Computed values

Ru$_{2}$Al$_{3}$ (I4/mmm, No. 139), chromium diffusion by exchange with a vacancy, Al sublattice, paired with V_Al, rich limits at the elemental references or the onset of spontaneous vacancy formation, other compounds not considered; PBEsol on r2SCAN geometries (remark: the same calculation in r2SCAN missed its lab check; an upper bound; diffusion in real samples may be far faster); Ru-rich activation energy for diffusion via equilibrium vacancies: 2.63 eV; Al-rich activation energy for diffusion via equilibrium vacancies: 3.75 eV
β-Ga$_{2}$O$_{3}$ (010) surface without adsorbates, surface O atom (bonded to Mo of the adsorbate; 0.1 Å above the adsorbate-free surface's top heavy atom) beside intact adsorbed MoF6, areal coverage of 0.73 per square nanometer; r2SCAN on r2SCAN+rVV10 geometries (remark: the surface is metastable, as it has a lower form; partly dissociated, with a bond stretched by over 18%; at best metastable, as a reacted form is lower; a bond of the surface opens; less sure, as electrons probably drifted into a level that the hole pulls down); q$_{Bader}$(O) with the core hole (hole charge included): -0.61 e